First-principles data

With PBEsol, we obtain for MnTaTi$_2$ (space group P4/mmm, no. 123) a lowest optical phonon at the zone centre (negative if imaginary) of 132.0 cm⁻¹.
Calculations on tI32-BaGe$_3$ with vdW-DF2 yield a density of states within about 0.4 eV of the Fermi level of 0.429 states/eV per atom.
Calculations on Ag7CuAu (space group Cm) with PET-OMat-S (machine-learned potential) yield a bulk modulus of 93 GPa.
Calculations on Au$_4$InSb$_2$Sn (space group I4/mmm, no. 139) with PBEsol yield an elastic constant C11 of 184.1 GPa, an elastic constant C12 of 35.45 GPa, an elastic constant C13 of 48.84 GPa, an elastic constant C33 of 168.2 GPa and an elastic constant C44 of -2.47 GPa.
With r2SCAN, we obtain for Co$_4$GaInY$_4$ (space group C2, no. 5) a density of 6.703 g/cm³, a mean distance to the nearest neighbour of 2.563 Å, a lattice constant a of 9.489 Å, a lattice constant b of 5.426 Å, a lattice constant c of 7.719 Å and a β of the conventional cell of 104.7 °.
Calculations on LuS$_4$Te$_2$Y$_3$ (space group C2, no. 5) with HLE17 yield a hole mass (harmonic mean over directions) of 2.199 m_e.
Calculations on GeO$_5$SnSr (space group C2/c, no. 15) with r2SCAN yield a lattice constant a of 6.917 Å, a lattice constant b of 9.322 Å and a lattice constant c of 7.319 Å.
Calculations on MgNiPdSc (space group F$\bar{4}$3m, no. 216) with HSE06 yield a density of states within about 0.4 eV of the Fermi level of 0.490 states/eV per atom.